First-principles data

Compound & Space group & Case & Theory & Remark & Result \\
\hline
K2Na2ZrS3Se & Cm & - & SCAN & doubtful: it includes the strain energy of another functional's geometry & E$_{form}$ -1.51 eV atom⁻¹ \\
NaRhF6 & R-3 & -1.6% biaxial strain in the (0001) plane & MS0 & - & magnetic moment 0.25 Bohr magnetons per atom \\